Calculated properties

FeCo$_{5}$Pd$_{2}$ [P3m1] was studied in PBEsol, where its transverse speed of sound in a polycrystal equals 2.477 km/s and its elastic Debye temperature equals 366.2 K.